DFT results

* N vacancy near the interface of SiO$_2$ on polar Al$_{0.25}$Ga$_{0.75}$N surfaces, Al$_{0.25}$Ga$_{0.75}$N (000-1) N-face against SiO$_2$, interface 2, 5.8 Å into Al$_{0.25}$Ga$_{0.75}$N, site bonded to 2 Al + 2 Ga: HSE06 (remark: one site in one model; a metastable level; includes a wider rearrangement of the stack; not converged with the cell's size; an unsure charge correction; this method missed its lab check; includes rebonding) position of the vertical +3 → +2 level above the top of the valence band of Al$_{0.25}$Ga$_{0.75}$N 1.95 eV, relaxation energy after the vertical transition from charge +3 to +2 1.04 eV, position of the vertical +2 → +3 level above the top of the valence band of Al$_{0.25}$Ga$_{0.75}$N -0.13 eV, relaxation energy after the vertical transition from charge +2 to +3 1.03 eV, mass-weighted atomic displacement on charge capture or emission, ΔQ (+3/+2) 3.8 amu^½ Å